Computed values

| Crystal | Symmetry | System | Method | Remark | Result |
|---|---|---|---|---|---|
| monoclinic Ca2W2N5(001) slab | C2/m | thickness t = 11.4 Å | optB88-vdW | - | density of states within about 0.2 eV of the Fermi level 0.275 states/eV per atom |
| tetragonal Y2Pt2Bi(100) slab | P4/mbm | thickness t = 11.8 Å | r2SCAN | - | density of states within about 0.2 eV of the Fermi level 0.407 states/eV per atom |
| tetragonal RhPdGa | I4mm | - | MVS | - | density of states within about 0.2 eV of the Fermi level 0.493 states/eV per atom; mean Fermi velocity 5.964 10⁵ m/s |
| tetragonal YNiP2(100) slab | I-4m2 | thickness t = 9.4 Å | r²SCAN+rVV10 | - | density of states within about 0.2 eV of the Fermi level 0.446 states/eV per atom |
| hexagonal RhZn2Ga(0001) slab | P63/mmc | thickness t = 7.9 Å | optB88-vdW | doubtful | density of states within about 0.2 eV of the Fermi level 0.433 states/eV per atom |
| TiZn | P4/mmm | (101) surface, 18.0 Å film | LDA | - | density of states within about 0.2 eV of the Fermi level 1.235 states/eV per atom |
| Ta2W3Mo2 | - | (10-11) film, about 11 Å thick (on the ordered crystal's own axes), with Nb for the outermost Ta | vdW-DF3-opt1 | - | density of states within about 0.2 eV of the Fermi level 0.735 states/eV per atom |
| orthorhombic TiCoP(010) slab | Pnma | thickness t = 5.3 Å | MS1 | - | density of states within about 0.2 eV of the Fermi level 0.807 states/eV per atom |
| orthorhombic PuNiC2(010) slab | Amm2 | thickness t = 9.0 Å | rVV10 | - | density of states within about 0.2 eV of the Fermi level 1.350 states/eV per atom; spin polarisation near the Fermi level 68.06 %; largest spin moment on one atom 4.572 μB |
| trigonal CaScPt2Ga2 | P-3m1 | - | PBEsol | - | density of states within about 0.2 eV of the Fermi level 0.567 states/eV per atom; shear modulus (Hill average) 33.36 GPa; Young's modulus (Hill average) 88.47 GPa; elastic constant C11 190.3 GPa; elastic constant C12 109.3 GPa; elastic constant C13 52.69 GPa |
| tetragonal AuGeP2 | I-42d | - | r²SCAN+SOC | - | density of states within about 0.2 eV of the Fermi level 0.479 states/eV per atom |
| 1T-TaTe2 | P-3m1 | - | HSE06+D3(BJ) | - | density of states within about 0.2 eV of the Fermi level 0.500 states/eV per atom; mean Fermi velocity 6.056 10⁵ m/s |
| hexagonal Cu5Si(10-10) slab | P-62m | thickness t = 11.4 Å | PBEsol | - | density of states within about 0.2 eV of the Fermi level 0.376 states/eV per atom |
| PtPdNi2 | R-3m | (11-20) surface, 5.3 Å film | HSE06 | - | density of states within about 0.2 eV of the Fermi level 0.180 states/eV per atom; spin polarisation near the Fermi level -4.54 %; largest spin moment on one atom 1.290 μB |
| Ni8N | Fm-3m | (111) surface, 8.2 Å film | r²SCAN+rVV10 | - | density of states within about 0.2 eV of the Fermi level 1.148 states/eV per atom; spin polarisation near the Fermi level -61.28 %; largest spin moment on one atom 0.981 μB |
| hexagonal ScPtNiGa(11-20) slab | P-6m2 | thickness t = 6.2 Å | PBEsol | - | density of states within about 0.2 eV of the Fermi level 0.733 states/eV per atom |
| La2Ni2Sn | P4/mbm | (100) surface, 11.2 Å film | optB86b-vdW | - | density of states within about 0.2 eV of the Fermi level 0.667 states/eV per atom |
| hexagonal MgScGa | P63/mmc | - | PBEsol | - | density of states within about 0.2 eV of the Fermi level 0.244 states/eV per atom; shear modulus (Hill average) 49.45 GPa; Young's modulus (Hill average) 119.9 GPa; elastic constant C11 143.7 GPa; elastic constant C12 50.63 GPa; elastic constant C13 19.36 GPa |
| orthorhombic Sr2Ag(001) slab | Pnma | thickness t = 11.1 Å | r²SCAN+SOC | - | density of states within about 0.2 eV of the Fermi level 0.684 states/eV per atom |
| Zr2InAl | I4/mmm | - | r2SCAN | - | density of states within about 0.2 eV of the Fermi level 0.615 states/eV per atom; mean Fermi velocity 4.816 10⁵ m/s |
| orthorhombic ScTi3(001) slab | Cmcm | thickness t = 7.0 Å | LDA | - | density of states within about 0.2 eV of the Fermi level 1.932 states/eV per atom |
| ScPd7As2 | I4/mmm | (100) surface, 6.0 Å film | r²SCAN+D3(BJ) | - | density of states within about 0.2 eV of the Fermi level 0.469 states/eV per atom |
| tetragonal Y4ScSe4(110) slab | I4/m | thickness t = 12.3 Å | r2SCAN | - | density of states within about 0.2 eV of the Fermi level 0.861 states/eV per atom |
| orthorhombic PtPd5GeSi2 | Amm2 | - | r²SCAN+SOC | - | density of states within about 0.2 eV of the Fermi level 0.199 states/eV per atom |